With rev-vdW-DF2, we obtain for the dissociation of adsorbed O$_{2}$ into 2 O adatoms on Rh(111) with CO preadsorbed at 6.0 nm⁻² (1.01 nm² cell) (remark: this method missed its lab check on clean surfaces' barriers) a forward activation barrier from the adsorbed reactant of 0.18 eV, a reverse activation barrier from the separately adsorbed products of 2.49 eV and a transition-state destabilisation relative to the clean surface, both energies referenced to the gas (positive = less stable) of 0.32 eV.
With optB88-vdW//rev-vdW-DF2, we obtain for dissociation of adsorbed cyclo[CH$_{2}$CH$_{2}$CH$_{2}$CH$_{2}$CH$_{2}$] into cyclo[CH$_{2}$CH$_{2}$CH$_{2}$CH$_{2}$CH]* and H* on Mo(111) (remark: the same calculation in rev-vdW-DF2 missed its lab check) a forward activation barrier from the adsorbed reactant of 0.44 eV and a transition-state energy referenced to the vapour-phase reactant of -0.18 eV.
With rev-vdW-DF2, we obtain for the reaction Ru(chd)(CO)* → Ru(CO)* + chd* on Ru(10-15) (chd: 1,3-cyclohexadiene) (remark: this method missed its lab check) a forward activation barrier from the adsorbed reactant of 0.65 eV.
Calculations on the dissociation step *IrH(CO)$_{3}$ → *IrH(CO)$_{2}$ + *CO on the (111) facet of Ir with optB88-vdW//rev-vdW-DF2 (remark: the same calculation in rev-vdW-DF2 missed its lab check) yield a forward activation barrier from the adsorbed reactant of 0.00 eV.